Calculated properties

Formula, Functional, Remark, "Reaction energy relative to isolated adsorbed species, without coadsorbate interactions [eV]"
reaction cyclo[C(CH2CH3)(Si)CHCHCHCH]* → (EtCp)* + Si* on Si-terminated CoSi2(111), r²SCAN+rVV10//rev-vdW-DF2, not checked against measurements, 0.00